We ran r2SCAN+rVV10 on MnP2S6 [R3] and found that its nearest-neighbour bond length d(P–S) is 2.03 Å and its nearest-neighbour bond length d(Mn–S) is 2.39 Å. When AuI<sub>4</sub>NaO<sub>12</sub> [No. 14] is calculated with r2SCAN, the nearest-neighbour bond length d(I–O) is 1.79 Å, the nearest-neighbour bond length d(Au–O) is 2.00 Å and the nearest-neighbour bond length d(Na–O) is 2.38 Å. When YHfN2 [R-3m] is calculated with r2SCAN, the nearest-neighbour bond length d(Hf–N) is 2.27 Å and the nearest-neighbour bond length d(Y–N) is 2.43 Å. When Ge<sub>4</sub>Ir<sub>3</sub>RhY<sub>2</sub> [No. 115] is calculated with r2SCAN, the nearest-neighbour bond length d(Ir–Ge) is 2.41 Å, the nearest-neighbour bond length d(Rh–Ge) is 2.48 Å and the nearest-neighbour bond length d(Y–Ir) is 3.19 Å.